When gaseous CH3C(CH2)CO2 is calculated with ωB97M-V//ωB97X-D3(BJ) (remark: not checked against measurements), the adiabatic ionization energy (AIE) with the cation as a loose complex of fragments is 9.01 eV.
We ran r2SCAN-D4//ωB97X-D3(BJ) on gaseous RuO2(OH)2 (name: dihydroxodioxoruthenium) (remark: not checked against measurements) and found that its adiabatic ionization energy is 9.66 eV, its EA_vert is 1.67 eV, its AEA is 2.32 eV and its anion vertical detachment energy is 2.39 eV.